DFT results

With DFT (PBEsol), we obtain for Rh2ThLi in P4/mmm a calculated VBM–CBM gap of 0.00 eV.
With r2SCAN meta-GGA, we obtain for Ir2ZnSn2 in P-4c2 a ΔEf of -0.18 eV per atom.
Calculations on Mg4ZnSe5 in R3m with r2SCAN+rVV10 yield a calculated VBM–CBM gap of 2.54 eV.
Calculations on ZrMo2O8 in P-31c (wavelength: 213, thickness: 1000, diameter: 30, bias: 2, gap: HSE06, bands: semilocal) with HSE06, with r2SCAN's spin-orbit correction yield a calculated absorber energy bandgap (Eg) in the photodiode of 4.46 eV.